Calculated properties

At the r²SCAN level, SbZr (space group Fm$\bar{3}$m, cubic) shows a mass per unit volume of 7.09 g cm⁻³, a crystal binding energy relative to isolated atoms of 4.80 eV per atom and a D(E$_F$) of 0.657 per eV per atom.

At the r2SCAN+rVV10 level, CsCeCuTe4 (space group P4/nmm) shows a mass per unit volume of 6.26 g cm⁻³, an energy relative to competing phases of 3 meV atom⁻¹, a crystal binding energy relative to isolated atoms of 3.76 eV per atom and a D(E$_F$) of 0.33 per eV per atom.

According to r²SCAN, Mn3Fe2 (space group R-3m) has a mass per unit volume of 6.80 g cm⁻³, an energy relative to competing phases of 157 meV atom⁻¹, a crystal binding energy relative to isolated atoms of 3.65 eV per atom and a D(E$_F$) of 0.74 per eV per atom.

According to r2SCAN+rVV10, GeNa$_3$Se$_3$ (space group P2$_1$/c, monoclinic) has a mass per unit volume of 3.60 g cm⁻³, an energy relative to competing phases of -1 meV atom⁻¹ and a crystal binding energy relative to isolated atoms of 3.25 eV per atom.

At the r²SCAN level, Co$_6$GeMn$_5$ (space group P$\bar{3}$m1, trigonal) shows a mass per unit volume of 8.46 g cm⁻³, an energy relative to competing phases of 46 meV atom⁻¹, a crystal binding energy relative to isolated atoms of 4.20 eV per atom and a D(E$_F$) of 0.56 per eV per atom.

According to r2SCAN+rVV10, Cs3AgSn4 (space group Pmmn) has a mass per unit volume of 4.79 g cm⁻³, an energy relative to competing phases of -16 meV atom⁻¹ and a crystal binding energy relative to isolated atoms of 2.78 eV per atom.

At the r²SCAN level, HfTaNb (space group P4/nmm) shows a mass per unit volume of 12.89 g cm⁻³, an energy relative to competing phases of 70 meV atom⁻¹, a crystal binding energy relative to isolated atoms of 6.85 eV per atom and a D(E$_F$) of 1.50 per eV per atom.

At the PBEsol level, C$_{48}$Cr$_{47}$S (space group P$\bar{6}$2m, hexagonal) shows a mass per unit volume of 6.54 g cm⁻³, an energy relative to competing phases of 118 meV atom⁻¹ and a D(E$_F$) of 0.33 per eV per atom.

According to r2SCAN+rVV10, O$_4$Sc$_4$Se$_3$ (space group Amm2, orthorhombic) has a mass per unit volume of 4.80 g cm⁻³, an energy relative to competing phases of 46 meV atom⁻¹ and a crystal binding energy relative to isolated atoms of 6.23 eV per atom.

At the r²SCAN level, C$_{11}$Nb$_6$Zr$_6$ (space group C2/m, monoclinic) shows a mass per unit volume of 7.08 g cm⁻³, an energy relative to competing phases of 23 meV atom⁻¹, a crystal binding energy relative to isolated atoms of 7.65 eV per atom and a D(E$_F$) of 0.27 per eV per atom.

At the r2SCAN+rVV10 level, AsCs$_2$Li$_2$ (space group R$\bar{3}$m, rhombohedral) shows a mass per unit volume of 3.01 g cm⁻³, an energy relative to competing phases of 37 meV atom⁻¹, a crystal binding energy relative to isolated atoms of 2.11 eV per atom and a D(E$_F$) of 0.31 per eV per atom.

Measurements on Bi3STe2 (P-3m1) find a density of 8.13 g/cm³ (sulphotsumoite, calculated from cell, X-ray). According to r2SCAN+rVV10, sulphotsumoite (Bi$_3$STe$_2$) has a mass per unit volume of 7.82 g cm⁻³, an energy relative to competing phases of 53 meV atom⁻¹ and a crystal binding energy relative to isolated atoms of 2.85 eV per atom.

At the r2SCAN+rVV10 level, Ag$_2$MgS$_4$Sn (space group I$\bar{4}$2m, tetragonal) shows a mass per unit volume of 4.29 g cm⁻³, an energy relative to competing phases of 41 meV atom⁻¹ and a crystal binding energy relative to isolated atoms of 3.63 eV per atom.

In the lab, O5V2 (Pmmn) shows a density of 3.357 g/cm³ and a cohesive energy of 5.68 eV per atom (atomization enthalpy at 298 K, from measured heats, thermochemical cycle). At the r²SCAN level, O$_5$V$_2$ (space group Pnma, orthorhombic) shows a mass per unit volume of 3.35 g cm⁻³, an energy relative to competing phases of 24 meV atom⁻¹ and a crystal binding energy relative to isolated atoms of 5.82 eV per atom.

At the optB86b-vdW level, O$_3$SeSr (space group P2$_1$/m, monoclinic) shows a mass per unit volume of 4.66 g cm⁻³ and an energy relative to competing phases of -122 meV atom⁻¹.

According to r²SCAN, Co$_3$RuSc$_2$ (space group P6$_3$/mmc, hexagonal) has a mass per unit volume of 7.10 g cm⁻³, an energy relative to competing phases of 6 meV atom⁻¹, a crystal binding energy relative to isolated atoms of 5.07 eV per atom and a D(E$_F$) of 0.81 per eV per atom.

According to r2SCAN+rVV10, CuGaHg$_2$Te$_4$ (space group I$\bar{4}$2m, tetragonal) has a mass per unit volume of 7.07 g cm⁻³, an energy relative to competing phases of 13 meV atom⁻¹ and a crystal binding energy relative to isolated atoms of 2.54 eV per atom.

At the r²SCAN level, Au$_2$InMg$_3$ (space group Pmc2$_1$, orthorhombic) shows a mass per unit volume of 8.17 g cm⁻³, an energy relative to competing phases of 17 meV atom⁻¹, a crystal binding energy relative to isolated atoms of 2.87 eV per atom and a D(E$_F$) of 0.30 per eV per atom.

At the r2SCAN+rVV10 level, CuHg$_2$InS$_4$ (space group I$\bar{4}$, tetragonal) shows a mass per unit volume of 6.34 g cm⁻³, an energy relative to competing phases of 14 meV atom⁻¹ and a crystal binding energy relative to isolated atoms of 3.00 eV per atom.

As measured, Ba2BrP (R-3m) has a density of 4.33 g/cm³ (anti-α-NaFeO2 type). At the r²SCAN level, Ba$_2$BrP (space group R$\bar{3}$m, rhombohedral) shows a mass per unit volume of 4.25 g cm⁻³, an energy relative to competing phases of -82 meV atom⁻¹ and a crystal binding energy relative to isolated atoms of 4.05 eV per atom.

According to PBEsol, GeScV (space group I4/mmm, tetragonal) has a mass per unit volume of 5.64 g cm⁻³, an energy relative to competing phases of 44 meV atom⁻¹ and a D(E$_F$) of 1.26 per eV per atom.

According to r²SCAN, Ba$_3$F$_2$O$_5$Sc$_2$ (space group I4/mmm, tetragonal) has a mass per unit volume of 5.39 g cm⁻³, an energy relative to competing phases of -14 meV atom⁻¹ and a crystal binding energy relative to isolated atoms of 6.17 eV per atom.

When RuSi (Pm-3m) is measured, the density is 8.5 g/cm³ (β, B2). According to r²SCAN, CsCl-type RuSi has a mass per unit volume of 8.67 g cm⁻³, an energy relative to competing phases of 13 meV atom⁻¹, a crystal binding energy relative to isolated atoms of 6.12 eV per atom and a D(E$_F$) of 0.12 per eV per atom.

According to r²SCAN, CoK$_2$O$_4$ (space group Pnma, orthorhombic) has a mass per unit volume of 2.96 g cm⁻³ and a crystal binding energy relative to isolated atoms of 3.74 eV per atom.